DFT results

monoclinic Pt$_{12}$Pd$_{2}$Au (space group C2/m, no. 12) by DFT-PBE => mixing energy relative to Pt$_{4}$Pd and Pt$_{4}$Au in the R$\bar{3}$m structure -5.412 meV/atom